Computed values

At the r²SCAN level, interstitial H near the interface of nitrided SiO2 on 4H-SiC(11-20) (0.2 Å into the 4H-SiC from interface 1, bonded to 1 N at charge +1, bonded to 1 Si at charge -1) (remark: one site in one model; shallow levels aren't counted) shows an equilibrium defect charge at EF − EV = 0, referenced to the 4H-SiC valence band of 1 e and a q at EF = E_CBM (4H-SiC) of -1 e.